| compound | system | method | remark | infrared intensity (per cell, summed over both in-plane directions) [km/mol] |
|---|---|---|---|---|
| (101)-oriented alpha-cristobalite SiO2 with 4.9 Q3 Si-OH surface sites per nm² | band of the bend of OH bonded to Hf and Si (the higher in wavenumber of 2 such; one mode per cell) at the reacting site before the step Hf-O-H* + SiMe3(NMe2) → Hf-O-SiMe3* + HNMe2 (earlier: HfCl4 binds at O-H and loses Cl as HCl, then H2O replaces the grafted group's Cl with OH, releasing HCl (three times)), 1.6 nm² cell | PBEsol | not checked against measurements; rough, from few k-points | 340 |